Q: What does ωB97M-V//ωB97X-D3(BJ) give for the product complex of the gas-phase abstraction Ru(CH3)Cp(CO)2 + O → Ru(CH2)Cp(CO)2 + OH (on the triplet surface) (remark: not checked against measurements)?
A: The enthalpy at 298 K relative to the separated reactants is -43.8 kJ/mol.

Q: What does r²SCAN-D4//ωB97X-D3(BJ) give for the post-abstraction complex for VCl4 + CH3 → VCl3 + CH3Cl (gas phase) (on the triplet surface) (remark: not checked against measurements)?
A: The enthalpy at 298 K relative to the separated reactants is -93.2 kJ/mol.

Q: What does ωB97M-V//ωB97X-D3(BJ) give for the product adduct in the gas-phase ligand-exchange reaction of TaHF4 with SiH4 to give TaH2F3 and SiH3F (singlet state) (remark: not checked against measurements)?
A: The enthalpy at 298 K relative to the separated reactants is 29.4 kJ/mol.

Task: estimate the PBE0-D3(BJ)//ωB97X-D3(BJ) result for the pre-reaction complex of the gas-phase oxidative addition RhCl(CO)2 + HF → RhHClF(CO)2 (singlet state) (remark: not checked against measurements).
Answer: enthalpy at 298 K relative to the separated reactants -72.0 kJ/mol

Task: estimate the ωB97M-V//ωB97X-D3(BJ) result for the pre-reaction complex of the gas-phase protolysis WO2(OH)Cl + H2O → WO2(OH)2 + HCl (singlet state) (remark: not checked against measurements).
Answer: enthalpy at 298 K relative to the separated reactants -43.8 kJ/mol

Task: estimate the PBE0-D3(BJ)//ωB97X-D3(BJ) result for the pre-reaction complex of the gas-phase protolysis SiH2I2 + HN(CH3)2 → SiHI2N(CH3)2 + H2 (singlet state) (remark: not checked against measurements).
Answer: enthalpy at 298 K relative to the separated reactants -37.8 kJ/mol

Q: What does PBE0-D3(BJ)//ωB97X-D3(BJ) give for an intermediate of the gas-phase ligand exchange PtH3F3 + SiH4 → PtH4F2 + SiH3F (triplet, whose only reacting bonds are the old Pt-F and the new Si-F) (remark: not checked against measurements; a species has a lower, rearranged form; strong spin-orbit coupling is left out)?
A: The enthalpy at 298 K relative to the separated reactants is -173.2 kJ/mol.

Q: What does PBE0-D3(BJ)//ωB97X-D3(BJ) give for the reactant complex of the gas-phase oxidative addition Rh(EtCp) + H2O → RhH(EtCp)(OH) (on the triplet surface) (remark: not checked against measurements)?
A: The enthalpy at 298 K relative to the separated reactants is -55.2 kJ/mol.

Q: What does r²SCAN-D4//ωB97X-D3(BJ) give for the product complex of the gas-phase reaction Ru(cyclo[CHCHCHCHN])(EtCp) + Si(OH)3(Si(OH)3) → Ru(Si(OH)3)(EtCp) + Si(OH)3(cyclo[NCHCHCHCH]) (singlet; second reactant: a molecular model of an oxygen vacancy, which is an Si-Si bond; surface modeled: silica) (remark: not checked against measurements)?
A: The enthalpy at 298 K relative to the separated reactants is -98.3 kJ/mol.

Q: What does PBE0-D3(BJ)//ωB97X-D3(BJ) give for the product complex of the gas-phase ligand exchange PtH(CH3)(cod) + BH3 → PtH2(cod) + BH2CH3 (singlet; cod: 1,5-cyclooctadiene) (remark: not checked against measurements)?
A: The enthalpy at 298 K relative to the separated reactants is -161.2 kJ/mol.

Task: estimate the PW6B95-D3(BJ)//ωB97X-D3(BJ) result for the reactant complex of the gas-phase reaction MoCp2 + Si(OH)(CH3)(OSiH3)2 → MoH(OSi(CH3)(OSiH3)2)Cp2 (triplet; second reactant: a molecular model of a silanol beside a methyl; surface modeled: a low-k organosilicate) (remark: not checked against measurements).
Answer: enthalpy at 298 K relative to the separated reactants -44.4 kJ/mol

Q: What does PBE0-D3(BJ)//ωB97X-D3(BJ) give for the pre-reaction complex of the gas-phase ligand exchange ScCl3 + GeH4 → ScHCl2 + GeH3Cl (singlet state) (remark: not checked against measurements)?
A: The enthalpy at 298 K relative to the separated reactants is -41.6 kJ/mol.